formula & space group & functional & remark & energy of mixing ΔE$_{mix}$ (reference states: Ca$_4$MgS$_5$ and Ca$_4$MgTe$_5$, both in space group Immm) [meV per atom] \\
\hline
Ca4MgTe2S3 & Imm2 & DFT (r2SCAN) & doubtful: the cell and its end members may not have kept one structure & 79.35 \\